Computed values

InAl₂NAs₂ (P3m1), -3% biaxial strain in the (0001) plane by SCAN → computed band gap 0.0 eV
Cu₂SnSiAs₄ (I-42m) by HISS → computed band gap 0.0 eV
lithium thioindate (P3m1) by HSE06 → computed band gap 3.3 eV; vs measured: LiInS2 (Pna21): band gap = 3.56 eV (298 K)
AlBN₂ (Pmc2₁), at 2 GPa by M05 → computed band gap 6.5 eV
SrAl2S4 (I422), +1.6% biaxial strain in the (110) plane, other dimensions held by PBEsol+D3(BJ) → computed band gap 3.4 eV
PtNi₂Si (I4/mcm) by HSE06 → computed band gap 0.0 eV
BaAuO2 (C2/m) by GGA-PBEsol → computed band gap 1.1 eV
CaSnN₂O₈ (C2/m) by HSE06 → computed band gap 4.7 eV
YInSe₃ (Cm) by DD-r2SCANH → computed band gap 1.8 eV
PdAlTe₄ (C2/m), -2.4% biaxial strain in the (001) plane by r²SCAN → computed band gap 0.0 eV
LiMgInO3 (Imm2) by r2SCAN+rVV10 → computed band gap 3.3 eV
CaAgAs (I4/mmm), on the lattice of CaLiAs by HSE06 → computed band gap 0.0 eV